Calculations on an O atom (bonded to 1 In, 1 Ga and 1 Zn; 3.96 Å from the defect) at an O vacancy (charge +2; the missing O was bonded to 1 In and 3 Zn; nearest metals In at 2.0 Å, Zn at 2.0 Å, Zn at 2.3 Å, Zn at 3.1 Å and Zn at 3.2 Å) in amorphous InGaZnO4 with a low mass density of 4.75 g cm⁻³ with r2SCAN (remark: such values missed their lab check; a learned potential made the glass) yield a ¹⁷O QCC (C_Q) of 3.95 MHz and a quadrupolar asymmetry parameter ηQ of 0.31.
Calculations on an O atom (bonded to 3 In and 1 Zn; 3.94 Å from the defect) at interstitial H (charge +1; as a hydroxyl; nearest metals Zn at 2.4 Å, Zn at 2.4 Å, Zn at 2.6 Å, Zn at 2.7 Å and Zn at 2.7 Å) in a-In-Zn-O (cation ratio In:Zn = 1:5) with r2SCAN (remark: such values missed their lab check; a learned potential made the glass) yield a ¹⁷O QCC (C_Q) of 3.29 MHz and a quadrupolar asymmetry parameter ηQ of 0.71.
With r2SCAN, we obtain for an O atom (bonded to 2 In and 1 Zn at 1.93 to 2.12 Å) in amorphous In-Ga-Zn oxide (In:Ga:Zn = 5:1:6) (defect-free, quenched sample 4) (remark: such values missed their lab check; a learned potential made the glass) a ¹⁷O QCC (C_Q) of 4.95 MHz and a quadrupolar asymmetry parameter ηQ of 0.20.
With r2SCAN, we obtain for an O atom (bonded to 3 In and 1 Ga at 1.89 to 2.37 Å) in amorphous 1:2:1 indium-gallium-zinc oxide (defect-free, quenched sample 1) (remark: such values missed their lab check; a learned potential made the glass) a ¹⁷O QCC (C_Q) of 4.71 MHz and a quadrupolar asymmetry parameter ηQ of 0.66.
With LAK on r2SCAN geometries, we obtain for an O atom (bonded to 1 In and 2 Ga; 2.88 Å from the defect) at an O vacancy (charge +2; the missing O was bonded to 2 Ga and 1 Zn; nearest metals Zn at 1.9 Å, Ga at 2.2 Å, Zn at 2.5 Å, Zn at 2.6 Å and Ga at 2.9 Å) in amorphous 1:1:2 indium-gallium-zinc oxide (remark: such values missed their lab check; a learned potential made the glass; includes a lasting rearrangement of the glass) a ¹⁷O QCC (C_Q) of 4.57 MHz.
Calculations on an O atom (neighbours In at 2.05 Å (which has 5 O), In at 2.15 Å (5 O), Zn at 2.20 Å (4 O), In at 2.23 Å (6 O); 2.61 Å from the defect) at interstitial H (charge -1; as H on metal; nearest metals Zn at 1.7 Å, In at 1.9 Å, In at 2.6 Å, Zn at 2.7 Å and In at 3.0 Å) in amorphous 2:1:1 indium-gallium-zinc oxide with HSE06 on r2SCAN geometries (remark: such values missed their lab check; a learned potential made the glass; usually not the lowest form at this charge) yield a ¹⁷O QCC (C_Q) of 3.63 MHz and a quadrupolar asymmetry parameter ηQ of 0.70.
With r2SCAN, we obtain for an O atom (bonded to 4 Zn at 1.93 to 2.04 Å) in amorphous 1:1:4 indium-gallium-zinc oxide (defect-free, quenched sample 4) (remark: such values missed their lab check; a learned potential made the glass; the sign means little, as η is near 1) a ¹⁷O QCC (C_Q) of 2.06 MHz and a quadrupolar asymmetry parameter ηQ of 0.91.
With r2SCAN with semicore states, we obtain for an O atom (bonded to 2 In and 1 Ga at 1.84 to 2.21 Å) (the lower in coupling of 2 such) in a-In-Ga-O (cation ratio In:Ga = 1:2) (defect-free, quenched sample 2) (remark: such values missed their lab check; a learned potential made the glass) a ¹⁷O QCC (C_Q) of 4.67 MHz.
Calculations on an O atom (bonded to 2 In and 1 Ga; 2.63 Å from the defect) at interstitial H (charge -1; as H on metal; nearest metals Zn at 1.6 Å, In at 1.9 Å, In at 3.0 Å, Zn at 3.3 Å and Zn at 3.3 Å) in amorphous 2:2:1 indium-gallium-zinc oxide with LAK on r2SCAN geometries (remark: such values missed their lab check; a learned potential made the glass; usually not the lowest form at this charge; includes a lasting rearrangement of the glass) yield a ¹⁷O QCC (C_Q) of 3.73 MHz.
Calculations on an O atom (neighbours In at 2.14 Å (which has 5 O), In at 2.18 Å (6 O), In at 2.29 Å (4 O), In at 2.34 Å (6 O); 2.76 Å from the defect) at an O vacancy (charge 0; the missing O was bonded to 3 In; nearest metals In at 1.7 Å, In at 2.0 Å, In at 2.1 Å, In at 3.7 Å and In at 3.7 Å) in a-In-Ga-O (cation ratio In:Ga = 3:1) with HSE06 on r2SCAN geometries (remark: such values missed their lab check; a learned potential made the glass; the structure isn't a minimum in HSE06; it may ionize in a larger cell; the sign means little, as η is near 1) yield a ¹⁷O QCC (C_Q) of -1.52 MHz and a quadrupolar asymmetry parameter ηQ of 0.91.
With LAK on r2SCAN geometries, we obtain for an O atom (bonded to 1 In and 3 Zn; 3.44 Å from the defect) at an O vacancy holding one H (charge +1; as H on metal; the missing O was bonded to 1 In and 3 Zn; nearest metals Zn at 1.9 Å, Zn at 2.0 Å, In at 2.3 Å, Zn at 2.4 Å and Zn at 3.1 Å) in a-In-Zn-O (cation ratio In:Zn = 1:3) (remark: such values missed their lab check; a learned potential made the glass) a ¹⁷O QCC (C_Q) of 1.37 MHz.